{"compound": "2×1-reconstructed Si0.5Ge0.5(100) with one H on each dimer atom, modified by H-to-Cl replacement at 3.3 per nm²", "system": "recoil ejection of SiCl from the surface, COM kick to SiCl along the outward normal, 3 Si-Ge bonds to slab, group's Si at depth 1.93 Å from topmost atom, A_cell = 1.22 nm², T = 0 K", "method": "r²SCAN", "mean length of its Si-Ge bonds to the surface (before the kick) [Å]": 2.41, "Si-Cl bond length within the group (before the kick) [Å]": 2.07, "total Bader charge of the group (before the kick) [e]": 0.20}